Simulation summary

| formula | symmetry | case | method | remark | result |
|---|---|---|---|---|---|
| O vacancy defect near the polar-face SiO2/4H-SiC interface, model no. 3 | - | 2.7 Å into the amorphous SiO2 from interface 1, the Si face, (0001), of 4H-SiC against SiO2, at a site bonded to 2 Si | TASK | one site in one model; one charge is only metastable; the same calculation in HSE06 missed its lab check | transition level above valence band of 4H-SiC (+1/0) -0.43 eV |
| wurtzite AlN | P6_3mc, no. 186 | Ca_Al–V_Al, net spin 2 μB at charge -2 and 1 μB at charge -3, in a metastable form at charge -2 | DD-r²SCAN | the pair isn't bound at some charges | transition level above valence band (-2/-3) 3.18 eV; transition level below conduction band (-2/-3) 3.47 eV |
| clean (001) face of TiSi2 in the C54 structure | - | surface Si atom (bonded to Si and 4 Ti, and to Mo of the adsorbate; level with the adsorbate-free surface's top heavy atom; one of 2 alike) beside reacted MoCl5 (split into Cl3Mo (on Si and Ti) and 2 × Cl (on Ti)), coverage 0.64 per nm² | PBEsol ΔSCF on r²SCAN+rVV10 geometries | its lab check passed, but had no case like this; the thin slab distorts; the surface is metastable, as it has a lower form; may be in another magnetic state; other products may be lower | core-level Si 2p3/2 binding energy (from the Fermi level, calibrated to one measured line) 99.11 eV; core-level Si 2p3/2 binding-energy shift (relative to the substrate's own line) -0.05 eV |
| corundum (Al2O3) | - | Ca_Al–Hf_Al, charge +2, spin 1, about C1 symmetry, nucleus: Al with 6 O at 1.79 to 2.20 Å, 2.2 Å from the atom with the most spin | DD-PBE0 on HSE06 geometries | - | quadrupole coupling eQVzz/h of ²⁷Al -6.79 MHz; net spin on the atom (in its Voronoi cell) -0.008 electrons |
| gas-phase protolysis Ti(CH3)2Cp2 + CH3OH → Ti(CH3O)(CH3)2Cp + CpH | - | - | transition-state theory with Eckart tunneling on ωB97M-V//ωB97X-D3(BJ) | this method missed its lab check on rates; part of the path wasn't followed, so the barrier may be higher | log10 of the reaction probability per collision (100 °C, high-pressure limit) -16.2; log10 of the reaction probability per collision (200 °C, high-pressure limit) -13.9; log10 of the reaction probability per collision (300 °C, high-pressure limit) -12.4; log10 of the reaction probability per collision (400 °C, high-pressure limit) -11.3 |
| clean cubic TaN(100) in a distorted geometry | - | surface Ta atom (bonded to 3 N, and to O of the adsorbate; 0.1 Å above the adsorbate-free surface's top heavy atom) beside adsorbed atomic O, coverage 0.65 per nm² | r²SCAN ΔSCF on r²SCAN+rVV10 geometries | its lab check passed, but had no case like this; the thin slab distorts; the surface is metastable, as it has a lower form; a lower magnetic state wasn't used; the slab is probably too thin, so it may be 0.4 eV off; its calibration, in a metal, may not carry over; a bond of the surface opens | core-level Ta 4f7/2 binding energy (from the Fermi level, calibrated to one measured line) 24.26 eV |
| clean Au(111) | - | ordered monolayer of the phosphonic acid C4H11O3P (R-PO(OH)2 → RPO3* + H2, R = butyl), 4.58 molecules per nm², 1 per cell | optB88-vdW on rev-vdW-DF2 geometries | not checked against measurements; without the herringbone reconstruction | reaction energy per molecule (from the uncoated surface and the gas, negative if favourable) 0.79 eV |
| O in-diffusion at Al/Rh-terminated RhAl(110) | - | 1.3 O atoms/nm², from its most stable site on the surface to that up to 2.15 Å deep | BEEF-vdW on rescaled rev-vdW-DF2 geometries | not checked against measurements | overall barrier (without zero-point energy) 3.39 eV |
| gallium zinc oxide (amorphous, 1 Ga per 1 Zn) | - | Zn atom (with a share of the trapped electrons; neighbours O at 1.95, 2.09 and 2.14 Å; H at 2.18 Å; nearest metal Ga at 2.47 Å; 2.08 Å from the defect) at an O vacancy holding one H (charge -1; as H on metal; the missing O was bonded to 2 Ga and 1 Zn; nearest metals Ga at 1.9 Å, Zn at 2.1 Å, Ga at 2.6 Å, Zn at 3.0 Å and Zn at 3.1 Å) | r²SCAN | a learned potential made the glass; metals trap two of the electrons | gain of s electrons in the atom's sphere (relative to the same atom without the defect) 0.06 |
| Ge-I | - | W_Ge defect, at the measured lattice, charge -1, spin 1/2, about D2d symmetry, nucleus: Ge with 4 Ge at 2.45 Å, 6.18 Å from the atom with the most spin, mean of 8 alike | HSE | - | net spin on the atom (in its Voronoi cell) -0.001 electrons |
| amorphous In-Ga-Zn oxide (In:Ga:Zn = 4:1:1) | - | O atom (neighbours In at 2.08 Å (which has 4 O), In at 2.19 Å (5 O), In at 2.22 Å (5 O); 2.12 Å from the defect) at an O vacancy with one H 4.0 Å away (charge -1; as H on metal; the missing O was bonded to 4 In; the metals nearest to the vacant site are In at 1.7 Å, In at 1.9 Å, In at 2.0 Å, Zn at 3.7 Å and Ga at 3.8 Å) | r²SCAN | not checked against measurements; a learned potential made the glass; metals trap two of the electrons, and in HSE06 such forms are almost never as stable as charge +1; without the cell's charged background, about 0.2 eV higher per unit of positive charge; with the core hole its sign may differ | initial-state O 1s binding-energy shift (relative to its element's mean in the defect-free film) -0.43 eV; initial-state O 1s binding-energy shift (relative to the same atom without the defect) -0.52 eV |
| NiAl | Pm-3m | La migration by the vacancy mechanism, on Ni's site, paired with a vacancy of Ni | RPBE on r²SCAN geometries | the same calculation in r2SCAN missed its lab check; may not be converged with the cell's size | activation energy of diffusion at a fixed vacancy concentration 1.26 eV |
| hexagonal MoTe2 (2H, P63/mmc) with 12.5% V occupancy of the Mo site (1.6×10²¹ V atoms/cm³) | - | bulk layered crystal, periodic array of neutral dopants, at the undoped r2SCAN+rVV10 lattice, no spin-orbit coupling | r²SCAN on r²SCAN+rVV10 geometries | not checked against measurements | mean energy of the majority-spin V d level in the valence band (above the valence band edge) -0.65 eV; bottom of the majority-spin V d level in the valence band (above the valence band edge) -1.17 eV; top of the majority-spin V d level in the valence band (above the valence band edge) -0.21 eV; filling of the majority-spin V d level in the valence band 100 %; share on V of the majority-spin V d level in the valence band 32 % |
| Co | Fm-3m | interstitial He, ferromagnetic, most stable site, He next to 4 Co | RPBE | - | shortest He-Co distance 1.83 Å; distance of He from the nearest ideal Co site 1.54 Å |
| the gas-phase dissociative electron attachment e⁻ + V(O)Et3 → V(O)Et2⁻ (rearranged) + C2H5 | - | - | B2GP-PLYP-D3(BJ)//ωB97X-D3(BJ) | not checked against measurements | thermochemical threshold energy at 0 K 1.49 eV |
| bare m-HfO2(-111) surface | - | Cl atom (bonded to Mo, and to Hf of the surface; Cl-Mo 2.69 Å, Cl-surface Hf 2.54 Å) of intact adsorbed MoOCl4, coverage 0.76 per nm² | r²SCAN+rVV10 | - | height above the adsorbate-free surface's top heavy atom 1.6 Å |
| Ti2N | P4_2/mnm, no. 136 | Cl_i defect, most stable site, Cl takes a site of N and pushes that atom out, Cl next to 6 Ti, host N displaced off the lattice sites | r²SCAN | rough, from a coarse k-mesh | relaxation volume 14.1 Å³ |
| Ge DB backed by three O atoms near the Ge(001)/GeO2 interface | - | 3.7 Å into the amorphous GeO2 from interface 2, total charge 0, reaction: Ge-H + NH3 → Ge-NH2 + H2 | RPBE | one path at one site in one model; the bonds that change differ from those named; the products have a lower arrangement; not checked against measurements | energy of the final state relative to the neutral passivated site alone and NH3 in the gas 1.12 eV |
| clean InP(001)-2×4 mixed-dimer model | - | reaction NH3(g) → NH2* + H* (dissociative adsorption; NH2 goes to the In atom and H to the P atom) at the two atoms of one dimer (bare In and bare P), 2.77 nm² cell | r²SCAN+rVV10 | - | change in the cell's outward dipole (at the transition state, from the surface before the step) 0.22 e Å; change in the cell's outward dipole (with the products adsorbed, from the surface before the step) -0.08 e Å |
| a 6-layer stack of MoS2 in AbA BcB AbA BcB CaC AbA stacking | - | sites lettered from the bottom, anions in capitals | r²SCAN+rVV10 | - | spacing between the facing atomic planes of layers 1 and 2 (from the bottom) 3.103 Å; spacing between the facing atomic planes of layers 2 and 3 (from the bottom) 3.094 Å; spacing between the facing atomic planes of layers 3 and 4 (from the bottom) 3.093 Å; spacing between the facing atomic planes of layers 4 and 5 (from the bottom) 3.095 Å; spacing between the facing atomic planes of layers 5 and 6 (from the bottom) 3.104 Å |
| cubic Y2O3 | Ia-3 | Ca on Y's site next to N on O's site, charge +2, C1 symmetry | r²SCAN | - | bond length N-O (at the defect) 1.266 Å; net spin moment 2 μB |
| OH-terminated α-cristobalite SiO2(101) with 4.9 OH nm⁻² as single silanols | - | reaction O-B(OEt)2* + H2O → O-B(OH)(OEt)* + EtOH (co-reactant's ligand exchange; following O-H* + B(OEt)3 → O-B(OEt)2* + EtOH; the grafted B is bonded to one O of the surface), 1.63 nm² cell | r²SCAN+rVV10 | - | highest occupied level of the slab (after the step, with any gaseous product gone, relative to vacuum) -7.60 eV; lowest unoccupied level of the slab (after the step, with any gaseous product gone, relative to vacuum) -1.29 eV; change in the cell's outward dipole (after the step, with any gaseous product gone, from the surface before the step) 0.03 e Å |
| reaction chd* → cyclo[CH2CHCHCHCHCH]* + H* on Mo(110) precovered with 5.3 Br per nm² | - | 1.12 nm² cell, chd: 1,3-cyclohexadiene | harmonic transition-state theory on RPBE//rev-vdW-DF2 | the layer rearranges into a higher form than its reference, and a lower one may exist; may be too fast, as any rise to the separated fragments isn't counted; the reactant is unbound in this method, so this means little | log10 of the forward rate constant in s⁻¹ (200 °C) 11.2; log10 of the forward rate constant in s⁻¹ (300 °C) 11.5; log10 of the forward rate constant in s⁻¹ (400 °C) 11.8 |
| 4L GaS (AbbA/BccB/CbbC/BccB) | - | sites lettered from the bottom, anions in capitals | optB86b-vdW | not checked against measurements | lattice constant (fixed at the lone layer's) 3.592 Å; electrostatic potential step (vacuum above minus below) -16.2 mV; out-of-plane 2D polarization (positive upward) -0.143 pC/m |